Simulation summary

Q: What does PET-OMAD-S (machine-learned potential) give for the (0001) surface plane of aluminum phosphide AlP3 (space group R-3m) (9.1 Å slab)?
A: The surface formation energy is 0.4 J/m2.

Task: estimate the r²SCAN+SOC result for the (001) surface of Cs2PdH2 (space group Pnnm) (8.1 Å film) (remark: doubtful: it includes the strain energy of another functional's geometry).
Answer: surface formation energy 0.2 J/m2

Task: estimate the PET-MAD-S 1.6 (machine-learned potential) result for the (100) surface plane of lanthanum iridium platinum phosphide La2Ir2Pt2P3 (space group I-4m2) (4.1 Å slab).
Answer: surface formation energy 1.4 J/m2

Task: estimate the HSE06 hybrid DFT result for the (010) surface plane of Ag4SiSe4 (space group Cm) (8.8 Å slab) (remark: doubtful: it includes the strain energy of another functional's geometry).
Answer: surface formation energy 0.2 J/m2

Q: What does HSE06 hybrid DFT give for the (10-10) surface plane of Sc3As2S (space group P-3m1) (16.3 Å slab) (remark: doubtful: it includes the strain energy of another functional's geometry)?
A: The surface formation energy is 1.9 J/m2.

Q: What does HSE06 hybrid DFT give for the (100) surface plane of Ca-Sc-Pt-Al compound CaScPt2Al (space group I-4m2) (8.3 Å slab) (remark: doubtful: it includes the strain energy of another functional's geometry)?
A: The surface formation energy is 1.2 J/m2.

Q: What does DFT (PBEsol) give for the (10-10) surface plane of niobium cobalt germanide Nb2Co3Ge (space group P6_3/mmc) (8.4 Å slab)?
A: The surface formation energy is 3.1 J/m2.

Q: What does r2SCAN meta-GGA give for the (110) surface plane of Au-Ag-Sn compound Au4Ag4Sn (space group I4/mmm) (12.6 Å slab)?
A: The surface formation energy is 1.1 J/m2.

Q: What does DFT (PBEsol) give for the (0001) surface plane of Mo-Zn compound MoZn3 (space group P6_3/mmc) (6.6 Å slab)?
A: The surface formation energy is 1.9 J/m2.

Task: estimate the optB86b-vdW result for the (001) surface plane of C54 RuAl2 (4.4 Å slab) (remark: doubtful: it includes the strain energy of another functional's geometry).
Answer: surface formation energy 2.1 J/m2

Task: estimate the PET-OMAD-S (machine-learned potential) result for the (11-20) surface of La2PtSe (space group P63/mmc) (10.3 Å film).
Answer: surface formation energy 0.8 J/m2

Task: estimate the r2SCAN meta-GGA result for the (001) surface plane of scandium tantalum carbide Sc2Ta3C4 (space group C2/m) (20.6 Å slab).
Answer: surface formation energy 1.8 J/m2

Q: What does HSE06 hybrid DFT give for the (11-20) surface plane of vanadium cobalt nickel silicide V3CoNi2Si3 (space group P3m1) (5.6 Å slab) (remark: doubtful: it includes the strain energy of another functional's geometry)?
A: The surface formation energy is 1.5 J/m2.

Q: What does DFT (PBEsol) give for the (100) surface plane of Sr-Mg-Pt-Zn compound SrMgPt2Zn (space group I-4m2) (4.2 Å slab)?
A: The surface formation energy is 1.1 J/m2.

Q: What does vdW-DF3-opt2 give for the (110) surface plane of Mg-Ag-Zn compound MgAg2Zn (space group Fm-3m) (9.0 Å slab) (remark: doubtful: it includes the strain energy of another functional's geometry)?
A: The surface formation energy is 1.0 J/m2.

Q: What does r²SCAN+SOC give for the (10-10) surface plane of Pt-Cu compound Pt3Cu2 (space group P-3m1) (7.0 Å slab) (remark: doubtful: it includes the strain energy of another functional's geometry)?
A: The surface formation energy is 2.2 J/m2.